DFT results

## rhombohedral La₂O₃ (R-3, no. 148)
r²SCAN results
formation enthalpy: -3.6 eV/atom
expt.: La2O3 (P-3m1): formation enthalpy -1799 kJ/mol (298 K)

## YSc2Ni4Si4 (Immm)
r²SCAN results
formation enthalpy: -0.9 eV/atom

## orthorhombic Ta₂NiTeSe₄ (Cmcm, no. 63)
r²SCAN+rVV10 results
formation enthalpy: -0.7 eV/atom

## orthorhombic LiLa₂HfS₅ (Cmc2₁, no. 36)
r²SCAN results
formation enthalpy: -2.1 eV/atom

## tetragonal LaNiRhSnAs (P4/nmm, no. 129)
r²SCAN results
formation enthalpy: -0.9 eV/atom

## Au5Zn2 (C2/c)
r²SCAN results
formation enthalpy: -0.1 eV/atom

## rhombohedral Zn₃GaAlSe₆ (R3, no. 146)
r²SCAN results
formation enthalpy: -0.8 eV/atom

## orthorhombic TiMo (Pmmn, no. 59)
r²SCAN results
formation enthalpy: -0.1 eV/atom

## tetragonal Y₄SnGe₂ (I-42d, no. 122)
r²SCAN results
formation enthalpy: -0.9 eV/atom

## orthorhombic La₃Rh₂Ga₉ (Immm, no. 71)
r²SCAN results
formation enthalpy: -0.7 eV/atom

## tetragonal MnPt₅Ge (P4/mmm, no. 123)
r²SCAN results
formation enthalpy: -0.5 eV/atom

## UIr2Si2 (P4/nmm)
r²SCAN results
formation enthalpy: -1.0 eV/atom

## monoclinic Ra₅SrSe₆ (C2/m, no. 12)
r²SCAN+rVV10 results
formation enthalpy: -2.3 eV/atom

## orthorhombic MnIrZn₄ (Cmcm, no. 63)
r²SCAN results
formation enthalpy: -0.2 eV/atom

## rhombohedral Zr₂InS (R3m, no. 160)
r²SCAN results
formation enthalpy: -1.0 eV/atom

## orthorhombic CaIr₅Zn₇ (Imm2, no. 44)
r²SCAN results
formation enthalpy: -0.3 eV/atom